Computed values

Measurements on Sb2Te3 (rhombohedral, R-3m) find a formation enthalpy of -0.117 eV/atom (298 K). According to r2SCAN+rVV10, Sb2Te3 in Pnma has a formation energy of -0.10 eV per atom. According to r2SCAN+rVV10, ClCrTe in P3m1 has a volume of 24.7 Å³ per atom. According to HSE06, Mn2O8V3 in P63 has a largest atomic moment of 4.19 μB, a magnetisation of 0.00 T and a lead of parallel spins over the best other order of -1 meV per magnetic atom. At the r²SCAN level, B3Ca5FO9 in Cm shows a density of 2.91 g/cm³, an energy above competing phases of 4 meV/atom and a cohesive energy of 6.31 eV/atom. According to r²SCAN, tetragonal ZrOS in P4/nmm has a net magnetic moment of 0.00 μB per atom. According to PBEsol, Al3Fe4Ti2 in R-3m has a volume of 13.1 Å³ per atom. At the r²SCAN level, the (101) surface of NTi4 in C2/m shows a surface energy of 2.13 J/m². According to r²SCAN, B2Be3Mn2 in Cmmm has a density of 4.53 g/cm³, an energy above competing phases of 112 meV/atom, a cohesive energy of 4.50 eV/atom and a states at Fermi level of 0.24 per eV per atom.